crystal	system	theory	remark	energy of formation from the perovskites, 0.875 BaTiO<sub>3</sub> + 0.125 KTaO<sub>3</sub> [meV per formula unit]
perovskite BaTiO3 with 1 K for Ba and 1 Ta for Ti in 8 formula units	one quasi-random cell, stress-free	r2SCAN+rVV10	not checked against measurements	27.7